Within r²SCAN shifted to the HSE06 gap, InGaHfF6 (C2, #5) is found to have a RI (long-wavelength limit) of 1.68, an optical dielectric constant of 2.82, a n(589 nm) of 1.72, a birefringence in the long-wavelength limit of 0.032, a birefringence Δn at 589 nm of 0.043 and a νd of 21. Within DFT-r2SCAN, the 99Ru Mössbauer resonance in YRuZn (Imma, #74) is found to have a Ru Mössbauer shift δ (w.r.t. Ru metal) of -0.15 mm/s, an eQV_zz(Ru) of -0.40 mm/s, an electric field gradient Vzz at Ru of -5.17 ×10²¹ V/m² and an asymmetry parameter of the electric field gradient at Ru of 0.23.